Calculated properties

Within r2SCAN+rVV10, NbOI₂Br (C2) is found to have a gap slope with pressure of -33.2 meV/GPa, a calculated gap slope with log volume of 0.50 eV, a calculated least direct gap slope with log volume of 0.87 eV and a hydrostatic bulk modulus of 14.9 GPa.

Within r2SCAN+rVV10, C₂H₈Cl₂CuN₄ (C2/c) is found to have a gap slope with pressure of -19.8 meV/GPa, a calculated gap slope with log volume of 0.31 eV, a calculated least direct gap slope with log volume of 0.25 eV, a log moment slope with log volume of 0.00 and a hydrostatic bulk modulus of 15.8 GPa.

Ag₂GeSeS₂ (Cmc2₁) was studied in r²SCAN, where its gap slope with pressure equals 33.2 meV/GPa, its calculated gap slope with log volume equals -1.81 eV, its calculated least direct gap slope with log volume equals -1.75 eV and its hydrostatic bulk modulus equals 54.4 GPa.

Within r²SCAN, Cu2CdB2O6 (P21/c) is found to have a gap slope with pressure of -4.7 meV/GPa, a calculated gap slope with log volume of 0.32 eV, a calculated least direct gap slope with log volume of 0.46 eV, a log moment slope with log volume of 0.08 and a hydrostatic bulk modulus of 68.7 GPa.

YInV2O8 (I-4m2) was studied in r²SCAN, where its gap slope with pressure equals 32.5 meV/GPa, its calculated gap slope with log volume equals -4.87 eV, its calculated least direct gap slope with log volume equals -4.87 eV and its hydrostatic bulk modulus equals 150 GPa.

Within r2SCAN+rVV10, Ga₂SnSe₄ (Cccm) is found to have a gap slope with pressure of -100 meV/GPa, a calculated gap slope with log volume of 3.94 eV, a calculated least direct gap slope with log volume of 3.54 eV and a hydrostatic bulk modulus of 39.2 GPa.

Within r2SCAN+rVV10, VSb₂Se₄ (C2/m) is found to have a gap slope with pressure of -82.6 meV/GPa, a calculated gap slope with log volume of 1.82 eV, a calculated least direct gap slope with log volume of 2.06 eV, a log moment slope with log volume of 0.13 and a hydrostatic bulk modulus of 22.1 GPa.

C₁₆H₁₄O₂ (P2₁) was studied in r2SCAN+rVV10, where its gap slope with pressure equals -136 meV/GPa, its calculated gap slope with log volume equals 1.55 eV, its calculated least direct gap slope with log volume equals 1.56 eV and its hydrostatic bulk modulus equals 11.4 GPa.

Within r2SCAN+U, Cs₂VF₆ (Cmcm) is found to have a gap slope with pressure of -6.4 meV/GPa, a calculated gap slope with log volume of 0.17 eV, a calculated least direct gap slope with log volume of 0.17 eV, a log moment slope with log volume of 0.02 and a hydrostatic bulk modulus of 26.7 GPa.

C₈H₁₄N₄OS (P-1) was studied in r2SCAN+rVV10, where its gap slope with pressure equals -36.4 meV/GPa, its calculated gap slope with log volume equals 0.42 eV, its calculated least direct gap slope with log volume equals 0.39 eV and its hydrostatic bulk modulus equals 11.5 GPa.

Within r²SCAN, Zn2SnSiAs4 (I-42m) is found to have a gap slope with pressure of 38.0 meV/GPa, a calculated gap slope with log volume of -2.65 eV, a calculated least direct gap slope with log volume of -4.33 eV and a hydrostatic bulk modulus of 69.8 GPa.

Within r2SCAN+rVV10, C₁₀H₈CuN₂O₆PV (P-1) is found to have a gap slope with pressure of -1.7 meV/GPa, a calculated gap slope with log volume of 0.03 eV, a calculated least direct gap slope with log volume of -0.04 eV and a hydrostatic bulk modulus of 20.0 GPa.

Within r2SCAN+U, low-temperature 2H-BaMnO₃ is found to have a gap slope with pressure of 3.2 meV/GPa, a calculated gap slope with log volume of -0.24 eV, a calculated least direct gap slope with log volume of -0.24 eV, a log moment slope with log volume of 0.31 and a hydrostatic bulk modulus of 75.0 GPa.

Within r²SCAN, BaMg3(CO3)4 (R32) is found to have a gap slope with pressure of 16.0 meV/GPa, a calculated gap slope with log volume of -1.49 eV, a calculated least direct gap slope with log volume of -2.02 eV and a hydrostatic bulk modulus of 93.0 GPa.

Within r²SCAN, Rb3TlO3 (P21/c) is found to have a gap slope with pressure of 55.8 meV/GPa, a calculated gap slope with log volume of -1.85 eV, a calculated least direct gap slope with log volume of -1.93 eV and a hydrostatic bulk modulus of 33.2 GPa.

Within r2SCAN+rVV10, Tl2Te3 (C2/c) is found to have a gap slope with pressure of -145 meV/GPa, a calculated gap slope with log volume of 3.71 eV, a calculated least direct gap slope with log volume of 1.54 eV and a hydrostatic bulk modulus of 25.6 GPa.

SrAg2SiSe2S2 (C2) was studied in r²SCAN, where its gap slope with pressure equals -29.3 meV/GPa, its calculated gap slope with log volume equals 1.26 eV, its calculated least direct gap slope with log volume equals 1.97 eV and its hydrostatic bulk modulus equals 43.0 GPa.

Within r2SCAN+rVV10, AgCd2AlTe4 (I-42m) is found to have a gap slope with pressure of 79.8 meV/GPa, a calculated gap slope with log volume of -3.66 eV, a calculated least direct gap slope with log volume of -3.66 eV and a hydrostatic bulk modulus of 45.9 GPa.

LaFe₂SnO₆ (P1) was studied in r2SCAN+U, where its gap slope with pressure equals -26.3 meV/GPa, its calculated gap slope with log volume equals 3.69 eV, its calculated least direct gap slope with log volume equals 3.23 eV, its log moment slope with log volume equals 0.15 and its hydrostatic bulk modulus equals 140 GPa.

Within r2SCAN+U, CsCe2Br7 (Pnma) is found to have a gap slope with pressure of -33.1 meV/GPa, a calculated gap slope with log volume of 0.35 eV, a calculated least direct gap slope with log volume of 0.35 eV, a log moment slope with log volume of 0.01 and a hydrostatic bulk modulus of 10.6 GPa.

RbWOBr4 (C2/m) was studied in r2SCAN+U+rVV10, where its gap slope with pressure equals -110 meV/GPa, its calculated gap slope with log volume equals 1.91 eV, its calculated least direct gap slope with log volume equals 1.60 eV, its log moment slope with log volume equals 0.15 and its hydrostatic bulk modulus equals 17.3 GPa.

Within r2SCAN+rVV10, Sr₂ScGaTe₅ (Cmc2₁) is found to have a gap slope with pressure of -10.8 meV/GPa, a calculated gap slope with log volume of 0.39 eV, a calculated least direct gap slope with log volume of 0.39 eV and a hydrostatic bulk modulus of 36.2 GPa.

AgAsS₂ (C2/c) was studied in r²SCAN, where its gap slope with pressure equals -97.3 meV/GPa, its calculated gap slope with log volume equals 4.21 eV, its calculated least direct gap slope with log volume equals 4.95 eV and its hydrostatic bulk modulus equals 43.3 GPa.

Within r²SCAN, Eu₃O₄Br (Cmcm) is found to have a gap slope with pressure of 7.8 meV/GPa, a calculated gap slope with log volume of -0.75 eV, a calculated least direct gap slope with log volume of -0.75 eV, a log moment slope with log volume of 0.11 and a hydrostatic bulk modulus of 97.1 GPa.